compound & space group & case & method & remark & formation energy E$_f$ [eV] & measured \\
\hline
BiSb3Te6 & Cm & neutral Te-on-Sb antisite (site 2 of 3), 30-atom cell, from the pure elements & PBE+D3(BJ) & - & 0.8 & - \\
Ag3Cu3Sn2 & Pmm2 & neutral Sn vacancy (site 1 of 2), under -0.75% of biaxial strain in the (100) plane (on the ordered crystal's own axes), 32-atom cell, from the pure elements & SevenNet-l3i5 (machine-learned potential) & doubtful: it relaxed to a cell whose proportions differ from the given one's by over 8% & 0.8 & - \\
sudovikovite (PtSe$_2$) & - & neutral Se$_{Pt}$, +1.5% biaxial (0001) strain, 27-atom supercell, Pt-rich conditions & PET-OMAD-S (machine-learned potential) & doubtful: it includes the strain energy of another functional's geometry & 2.1 & - \\
Ta2O5 & Cmmm & neutral Cu interstitial, under +1.5% of biaxial strain in the (001) plane, 42-atom cell, Ta-rich & MACE-MPA-0 (machine-learned potential) & - & 1.6 & - \\
Al$_2$AsBi & P3m1, No. 156 & neutral As$_{Al}$ (next to 1 As and 3 Bi), 36 atoms per supercell, pure elements as reference & MACE-MPA-0 (machine-learned potential) & - & 0.9 & - \\
Ge7Si3 & Cm & neutral Ge vacancy (site 1 of 4), 30-atom cell, Ge-rich & PET-OMAD-S (machine-learned potential) & - & 2.4 & - \\
periclase (MgO) & - & neutral V$_{Mg}$, Mg-rich environment, 54 atoms per supercell & PBEsol+D3(BJ) & - & 9.1 & - \\
simple cubic Ge & Pm-3m & neutral Ge vacancy, 32-atom cell, from the pure elements & MACE-MPA-0 (machine-learned potential) & - & 0.6 & Ge (diamond cubic, Fd-3m): vacancy formation energy = 2 eV (approximate, charged vacancies, quenching) \\
wurtzite GaN & P6$_3$mc, No. 186 & neutral V$_{Ga}$, Ga-rich environment, 36 atoms per supercell & DFT (PBEsol) & doubtful: it includes the strain energy of another functional's geometry & 7.8 & - \\
antifluorite Na$_2$Te & - & neutral V$_{Na}$, Te-rich environment, 24 atoms per supercell & MACE-MPA-0 (machine-learned potential) & - & 0.2 & - \\
Al3PAsSb & Cm & neutral Al vacancy (next to 1 As, 1 P and 2 Sb), 54-atom cell, from the pure elements & RPBE+D3 & doubtful: it includes the strain energy of another functional's geometry & 2.6 & - \\
TaWMo$_2$Si$_8$ & Pmmm, No. 47 & neutral V$_{Si}$ (next to 4 Mo, 5 Si and 1 Ta), 24 atoms per supercell, pure elements as reference & r²SCAN+rVV10 & doubtful: it includes the strain energy of another functional's geometry & 3.0 & - \\
SrCd$_2$PSb & P3m1, No. 156 & neutral V$_{P}$, 30 atoms per supercell, pure elements as reference & DFT (PBEsol) & - & 1.9 & - \\
Pt10PbSnSi2 & Pmmm & neutral Pt vacancy (site 4 of 4), 28-atom cell, from the pure elements & SevenNet-0 (machine-learned potential) & - & 0.7 & - \\
WMoSe$_4$ & P$\bar{6}$m2, No. 187 & neutral V$_{Mo}$, 24 atoms per supercell, pure elements as reference & optB86b-vdW & doubtful: it includes the strain energy of another functional's geometry & 5.0 & - \\
InGa$_2$Al$_3$N$_6$ & Pm, No. 6 & neutral V$_{Al}$ (site 2 of 3), 24 atoms per supercell, pure elements as reference & DFT (r2SCAN) & - & 8.8 & - \\
CsAlO$_2$ & Fd$\bar{3}$m, No. 227 & neutral V$_{O}$, 32 atoms per supercell, pure elements as reference & DFT (PBE) & - & 6.2 & - \\
Cs$_3$Rb$_2$Br$_2$I$_3$ & I4/mmm, No. 139 & neutral Br$_{I}$ (next to 2 Cs and 4 Rb), 30 atoms per supercell, pure elements as reference & DFT (PBE) & - & -0.4 & - \\
TiPtSe$_4$ & P$\bar{3}$m1, No. 164 & neutral V$_{Se}$ (next to 3 Pt), 24 atoms per supercell, pure elements as reference & PBE+D3(BJ) & - & 2.0 & - \\
In$_2$CO & P3m1, No. 156 & neutral V$_{C}$, 36 atoms per supercell, pure elements as reference & PET-MAD-S 1.6 (machine-learned potential) & - & -1.5 & - \\
HfNBr & - & neutral V$_{N}$ in a sheet, 24 atoms per supercell, pure elements as reference & DFT (PBEsol) & doubtful & 4.4 & - \\
Hf$_4$CN$_3$ & R$\bar{3}$m, No. 166 & neutral V$_{N}$ (site 1 of 2), 32 atoms per supercell, pure elements as reference & DFT (PBEsol) & - & 3.5 & - \\
AlBAsSb & R3m, No. 160 & neutral V$_{As}$, 28 atoms per supercell, pure elements as reference & DFT (r2SCAN) & - & -0.3 & - \\
Sn$_6$Ge$_5$Si & P1, No. 1 & neutral V$_{Ge}$ (site 4 of 5), 24 atoms per supercell, pure elements as reference & DFT (PBE) & - & 2.2 & - \\
Sc2BiO4Cl & P4/mmm & neutral Bi vacancy, 32-atom cell, from the pure elements & DFT (PBEsol) & - & 5.4 & - \\
Y$_2$Sc$_3$AlN$_6$ & Cm, No. 8 & neutral V$_{N}$ (next to 1 Al), 36 atoms per supercell, pure elements as reference & PET-OMAD-S (machine-learned potential) & - & 3.8 & - \\
YSc$_4$N$_5$ & R$\bar{3}$m, No. 166 & neutral V$_{N}$ (site 3 of 3), 30 atoms per supercell, pure elements as reference & vdW-DF2 & doubtful: it includes the strain energy of another functional's geometry & 4.1 & - \\
TaWMoP$_3$ & P3m1, No. 156 & neutral Ta$_{W}$, 24 atoms per supercell, pure elements as reference & DFT (PBEsol) & - & -1.0 & - \\
RbTmS$_2$ & R$\bar{3}$m, No. 166 & neutral V$_{Tm}$, 28 atoms per supercell, pure elements as reference & DFT (PBEsol) & - & 8.4 & - \\
Cd4SSe3 & Cm & neutral Cd vacancy (site 1 of 4), 32-atom cell, from the pure elements & MACE-MPA-0 (machine-learned potential) & - & 2.3 & - \\
Ni$_2$B & I4/mcm, No. 140 & neutral V$_{B}$, B-rich environment, 24 atoms per supercell & DFT (PBE) & - & 1.2 & - \\
alpha-GeTe & R3m & neutral Te vacancy, 32-atom cell, Te-rich & DFT (PBEsol) & - & 2.2 & - \\